According to r2SCAN, an O atom (bonded to 1 In, 1 Ga and 1 Zn; 2.98 Å from the defect) at interstitial H (charge +1; as a hydroxyl; nearest metals Zn at 2.6 Å, In at 2.6 Å, In at 2.7 Å, Zn at 2.9 Å and Ga at 3.2 Å) in melt-quenched amorphous InGaZnO$_{4}$ (quench rate 270 K/ps) (remark: not checked against measurements; a learned potential made the glass; includes a lasting rearrangement of the glass; without the cell's charged background, about 0.2 eV higher per unit of positive charge; with the core hole its sign may differ) has an initial-state O 1s core-level binding energy shift relative to the O average in the defect-free film of -0.09 eV and a ΔE$_{B}$(O 1s, initial state) with respect to the same site in the defect-free cell of -0.06 eV.